[DFT-r2SCAN] amorphous Ta51Si49 oxide (remark: a learned potential made the glass): ε(0) = 8.648
[DFT-r2SCAN] non-crystalline Se₈₉Si₁₁ (remark: a learned potential made the glass): ε(0) = 7.303
[DFT-r2SCAN] non-crystalline Se₇₄Ge₁₁Te₉As₆ (remark: a learned potential made the glass): ε(0) = 10.482
[DFT-r2SCAN] amorphous Si89La6P5 oxide (remark: a learned potential made the glass): ε(0) = 4.707
[DFT-r2SCAN] non-crystalline Se₄₄Te₃₇Ge₁₉ (remark: a learned potential made the glass): ε(0) = 16.556
[DFT-r2SCAN] non-crystalline HfO₂-SiO₂ (molar ratio 77:23) (remark: a learned potential made the glass): ε(0) = 14.669
[DFT-r2SCAN] non-crystalline Si₅₃N₂₆H₁₃O₈ (density 2.185 g/cm³) (remark: a learned potential made the glass): ε(0) = 10.267
[DFT-r2SCAN] amorphous Si52Al30B10Ba8 oxide (remark: a learned potential made the glass): ε(0) = 5.769
[DFT-r2SCAN] amorphous Y70Zr19Si11 oxide (remark: a learned potential made the glass): ε(0) = 19.766
[DFT-r2SCAN] amorphous Si64Al36 oxynitride with 8% N (remark: a learned potential made the glass): ε(0) = 5.666
[DFT-r2SCAN] non-crystalline HfO₂–SrO–La₂O₃ (55.4 mol% HfO₂, 35.9 mol% SrO, 8.7 mol% La₂O₃) (remark: a learned potential made the glass): ε(0) = 17.816
[DFT-r2SCAN] non-crystalline Ge₃₈Se₃₄Te₂₈ (remark: a learned potential made the glass): ε(0) = 17.346
[r2SCAN+rVV10] non-crystalline Se₇₂Te₂₀Ge₈ (remark: a learned potential made the glass): static permittivity εs = 17.8
[DFT-r2SCAN] amorphous Si59B29Al7Ba5 oxide (remark: a learned potential made the glass): ε(0) = 4.735
[DFT-r2SCAN] amorphous Si59Ge41 oxide (remark: a learned potential made the glass): ε(0) = 4.654
[DFT-r2SCAN] non-crystalline Si₀.₈₉Sr₀.₁₁O₀.₅₃N₀.₉₁ (remark: a learned potential made the glass): ε(0) = 8.461